Calculated properties

interstitial H near the Si(111)/Si3N4 interface, interface 1, 5.4 Å deep in a-Si3N4, charge +1 with 1 N neighbours, charge -1 with 1 Si neighbours, Fermi energy at the silicon valence-band top, H2-molecule reservoir
functional: HISS
remark: one site in one model; not checked against measurements
E_f (q = +1): -0.11 eV

Al(CH3CH(CH2)CH3)(dmap) adsorbed on Al/Cu-terminated θ-CuAl2(101), dmap: 1-dimethylamino-2-propoxide
functional: r²SCAN+rVV10//rev-vdW-DF2
remark: the same calculation in rev-vdW-DF2 missed its lab check
E_form (ref. Al(s), CH4(g), H2O(g), NH3(g), H2(g)): 4.42 eV

O vacancy near the interface of a HfO2 and SiO2 bilayer on Si(001), HfO2 outermost, 1.7 Å into the amorphous SiO2 from interface 3, the second interface of SiO2 with HfO2, at a site bonded to 2 Si, Fermi level at the VBM of Si, against O2 molecules
functional: HISS
remark: one site in one model; not checked against measurements
E_f (q = +1): 6.92 eV
E_f (q = 0): 6.20 eV

fluorine substituting for oxygen in amorphous gallium zinc oxide with Ga:Zn = 1:2, Fermi level at the conduction band edge, reference states ½F2 and ½O2, oxygen site with original nearest neighbors Ga (1.77 Å) and Zn (1.90, 1.96 Å)
functional: r²SCAN
remark: a learned potential made the glass; not checked against measurements; one site in one model; the ion has left its site, so it's more like an interstitial near a neutral vacancy
E_f (q = -1): 0.53 eV

NH adsorbed on Ru(10-15) precovered with 8.9 NH per nm², 1.35 nm² cell
functional: optB88-vdW//rev-vdW-DF2
remark: the same calculation in rev-vdW-DF2 missed its lab check on clean surfaces; the layer rearranges into a higher form than its reference, and a lower one may exist
formation energy referenced to gas-phase NH3 and H2: 0.28 eV
change in E_ads with respect to the pristine surface (positive = less strongly bound): 0.95 eV

Cl-precovered Mo(110) (8.9 Cl per nm²) with adsorbed CH2CH2OH, slab area 1.12 × 10⁻¹⁴ cm² per cell
functional: RPBE//rev-vdW-DF2
remark: the same calculation in rev-vdW-DF2 missed its lab check on clean surfaces; the layer rearranges into a higher form than its reference, and a lower one may exist
ΔE_form with CH4, H2O and H2 gases as the energy reference: 4.36 eV
change in E_ads with respect to the pristine surface (positive = less strongly bound): 2.17 eV

CH3C(O)2CHCO adsorbed on Rh(100)
functional: RPBE//rev-vdW-DF2
remark: the same calculation in rev-vdW-DF2 missed its lab check
ΔE_form with CH4, H2O and H2 gases as the energy reference: 6.60 eV

Al(CH3)2 adsorbed on Al-terminated RuAl(100) precovered with 1.9 chd per nm², 1.61 nm² cell, chd: 1,3-cyclohexadiene
functional: r²SCAN+rVV10//rev-vdW-DF2
remark: the same calculation in rev-vdW-DF2 missed its lab check on clean surfaces; the program warned about an electronic state
formation energy E_f with respect to solid aluminum and gaseous CH4 and H2: 0.50 eV

SiH3SiH2 on Si-terminated NbSi2(10-12) with 13.7 preadsorbed Si atoms per nm², slab area 1.53 × 10⁻¹⁴ cm² per cell
functional: r²SCAN+rVV10//rev-vdW-DF2
remark: the same calculation in rev-vdW-DF2 missed its lab check on clean surfaces; the layer has a lower arrangement that the search missed
formation energy referenced to gas-phase SiH4 and H2: -0.86 eV

Al_Si defect near the polar-face SiO2/4H-SiC interface, 3.2 Å into the 4H-SiC from interface 1, the Si face, (0001), of 4H-SiC against SiO2, at a site bonded to 4 C, Fermi level at the VBM of 4H-SiC, against fcc Al and Si
functional: HISS
remark: one site in one model; a hybrid's energy for a metal is a doubtful reference; not checked against measurements
E_f (q = -1): 2.43 eV

cyclo[C(CH2CO)CHCHCHCH] adsorbed on Ir(100)
functional: optB88-vdW//rev-vdW-DF2
remark: the same calculation in rev-vdW-DF2 missed its lab check
ΔE_form with H2O, CH4 and H2 gases as the energy reference: 5.10 eV

SiH2CH3_ad on the NiSi(111) facet terminated by both Ni and Si in the presence of 7.8 preadsorbed nickel atoms per nm², slab area 1.16 × 10⁻¹⁴ cm² per cell
functional: RPBE//rev-vdW-DF2
remark: the same calculation in rev-vdW-DF2 missed its lab check on clean surfaces; a bond is so stretched that an adsorbate may be little more than its pieces; an adsorbed state may be short-lived
ΔE_form with CH4, SiH4 and H2 gases as the energy reference: -0.75 eV
change in E_ads with respect to the pristine surface (positive = less strongly bound): -0.60 eV

Rh(CH2CHCH2)(CO) adsorbed on Si-terminated MnP-type RhSi(011) (axes b < a < c) precovered with 6.3 Cl per nm², 1.58 nm² cell
functional: optB88-vdW//rev-vdW-DF2
remark: the same calculation in rev-vdW-DF2 missed its lab check on clean surfaces
formation energy referenced to solid Rh and gas-phase CH4, H2O and H2: 3.45 eV

atomic H adsorbed on Al-terminated γ-TiAl(110) precovered with 15.3 Al per nm², slab area 1.37 × 10⁻¹⁴ cm² per cell
functional: rev-vdW-DF2
remark: this method missed its lab check on clean surfaces
energy of formation from H2(g): -0.36 eV
change in E_ads with respect to the pristine surface (positive = less strongly bound): 0.21 eV

atomic Co adsorbed on Co/Si-terminated CoSi(100) precovered with 12.8 Si per nm², slab area 1.17 × 10⁻¹⁴ cm² per cell
functional: r²SCAN+rVV10//rev-vdW-DF2
remark: the same calculation in rev-vdW-DF2 missed its lab check on clean surfaces; the surface itself rearranges; the slab's lower magnetic state isn't used
E_form relative to bulk Co: -0.11 eV

Ni-terminated δ-Ni2Si(100) (axes b < a < c) precovered with 11.5 Si per nm² with adsorbed atomic H, slab area 1.05 × 10⁻¹⁴ cm² per cell
functional: optB88-vdW//rev-vdW-DF2
remark: the same calculation in rev-vdW-DF2 missed its lab check on clean surfaces; the surface itself rearranges; the layer rearranges into a higher form than its reference, and a lower one may exist
energy of formation from H2(g): -0.60 eV
change in E_ads with respect to the pristine surface (positive = less strongly bound): -0.38 eV

an O vacancy in amorphous Ga-Zn oxide (Ga:Zn = 2:1), mean over 18 sites with 2 Ga + 1 Zn around the O site, Fermi level at the conduction band minimum, against ½O2
functional: HSE
remark: a learned potential made the glass; not checked against measurements
E_f (q = +2): 4.69 eV

near-interface In vacancy at HfO2 on In-terminated InAs(001), 1.0 Å into the InAs from interface 2, the lower cation-terminated (001) face of InAs against HfO2, at a site bonded to 2 As + 2 O, Fermi level at the VBM of InAs, against tetragonal In
functional: HISS
remark: one site in one model; the defect moves or rebonds away from this site; a hybrid's energy for a metal is a doubtful reference; not checked against measurements
E_f (q = +3): 0.37 eV
E_f (q = +2): 1.09 eV
E_f (q = +1): 1.37 eV
E_f (q = 0): 2.53 eV
E_f (q = -1): 3.43 eV

a-InGaZnO (In:Ga:Zn = 2:3:1) with one O atom replaced by F, O site with d(O–Ga) = 1.86 Å, d(O–Zn) = 2.05 Å and d(O–In) = 2.10, 2.30 Å in the defect-free cell, ε_F at CBM, μ = ½E(F2) and ½E(O2)
functional: HSE
remark: a learned potential made the glass; not checked against measurements; one site in one model
E_f (q = +1): -0.89 eV

interstitial Si near the interface of Si4O5N2 on Si(001), 4.4 Å into the amorphous Si4O5N2 from interface 1, bonded to 1 N + 1 O at charge +2, bonded to 1 H + 1 N + 1 O + 1 Si at charge 0, Fermi level at the VBM of Si, against Si
functional: HSE
remark: one site in one model; not checked against measurements
E_f (q = +2): 3.49 eV
E_f (q = +1): 3.04 eV

H interstitial in amorphous In-Sn-Zn-O (In:Sn:Zn = 3:1:2), mean over 4 sites with 1 In + 1 Sn + 1 Zn around the hydroxyl's O, Fermi level at the conduction band minimum, against ½H2
functional: HSE
remark: a learned potential made the glass; not checked against measurements
E_f (q = +1): -1.07 eV

SiCl2SiCl3 adsorbed on silicon-terminated IrSi(011) (lattice axes b < a < c) with a precoverage of 10.2 P per nm², slab area 1.57 × 10⁻¹⁴ cm² per cell
functional: rev-vdW-DF2
remark: this method missed its lab check on clean surfaces; the surface itself rearranges; an adsorbed state may be short-lived
ΔE_form with HCl, SiH4 and H2 gases as the energy reference: -4.73 eV
change in E_ads with respect to the pristine surface (positive = less strongly bound): 1.06 eV